cubic trigermanium tetranitride (Ge₃N₄) (I4̄3d), Sn-for-Ge substitution (Sn_Ge), substitution level 1/12 | MACE-MPA-0 (machine-learned potential) | ΔE_sub 0.71 eV
Si3C (P3m1), N substituting for C, 1 in 9 | DFT-r2SCAN (remark: doubtful: it includes the strain energy of another functional's geometry) | ΔE_sub 0.17 eV
rhombohedral indium gallium zinc oxide (InGaZnO₄) (R3m), Sn-for-Ga substitution (Sn_Ga), substitution level 1/4 | PBE+D3(BJ) (remark: doubtful: it includes the strain energy of another functional's geometry) | ΔE_sub 2.05 eV
Ga2Al2As3Sb (Pmm2), Se substituting for Sb, 1 in 4 | DFT-PBEsol | ΔE_sub -0.33 eV
tetragonal silicon(IV) oxide (SiO₂) (I4₁/amd), Ge-for-Si substitution (Ge_Si), substitution level 1/10 | PBE+D3 (remark: doubtful: it includes the strain energy of another functional's geometry) | ΔE_sub 3.49 eV
cubic Ti₄CN₃ (Pm3̄m), F-for-C substitution (F_C), substitution level 1/4 | DFT-PBEsol (remark: doubtful) | ΔE_sub -2.43 eV
tetragonal In₂AlSb₃ (I4̄m2), Cd-for-Al substitution (Cd_Al), substitution level 1/5 | DFT-PBE (remark: doubtful) | ΔE_sub 0.41 eV
BaAl2Si2O8 (P-3), Ge substituting for Si, 1 in 6 | SevenNet-l3i5+D3(BJ) (machine-learned potential) | ΔE_sub 3.67 eV
rhombohedral cadmium metasilicate (CdSiO₃) (R32), Li-for-Cd substitution (Li_Cd), substitution level 1/8 | PET-OMat-S (machine-learned potential) | ΔE_sub -2.21 eV
delta′-niobium(III) nitride (P6₃/mmc), S-for-N substitution (S_N), substitution level 1/18 | MACE-MPA-0 (machine-learned potential) | ΔE_sub 2.73 eV
rhombohedral InGaO₃ (R32), F-for-O substitution (F_O) (next to 2 Ga), substitution level 1/24 | SevenNet-l3i5+D3(BJ) (machine-learned potential) | ΔE_sub -0.30 eV
tetragonal RuCuAl₄ (I422), Ni-for-Cu substitution (Ni_Cu), substitution level 1/4 | DFT (LDA) (remark: doubtful: it includes the strain energy of another functional's geometry) | ΔE_sub -0.85 eV